Q: What does r2SCAN ΔSCF on r2SCAN+rVV10 geometries give for a C atom (bonded to 3 H and N; one of 2 alike) of intact adsorbed SiMe3(NMe2) on Ru(0001)-(2×2) with 0.25 ML of O in hcp sites (θ = 0.99 nm⁻²) (remark: not checked against measurements)?
A: The C 1s core-level shift vs. C bound to 3 H and N in gas-phase DMATMS after adding the work function of the adsorbate-free surface is -0.73 eV, the initial-state shift ΔE_init(C 1s) relative to C bonded to 3 H and N in a free SiMe3(NMe2) molecule, corrected by adding the work function of the slab without adsorbate is 1.34 eV and the electronic relaxation component of the C 1s core-electron binding energy (CEBE) shift from C coordinated by 3 H and one N in gas-phase N,N-dimethyltrimethylsilylamine, corrected by adding the adsorbate-free substrate's work function is -2.07 eV.

Task: estimate the transition-state theory on rev-vdW-DF2//r2SCAN+rVV10 result for the reaction WF6 → WF5* + F* at a full inhibitor layer of bis(dimethylamino)dimethylsilane (bound by SiMe2(NMe2)2 → SiC4H12N* + C2H6N*; 1.1 per nm²) on bare TiN(100) (1.78 nm² cell, gas at 10 Pa) (remark: not checked against measurements; with estimated vibrations).
Answer: Arrhenius Ea of the reaction from the adsorbed state at 400 °C 0.75 eV, log k (base 10, k in s⁻¹) for the surface reaction from the adsorbed state at 400 °C 7.7, log10(k_−1/s⁻¹) for the reverse step at 400 °C -0.5 and log10 of the reactive sticking coefficient at 400 °C 0.0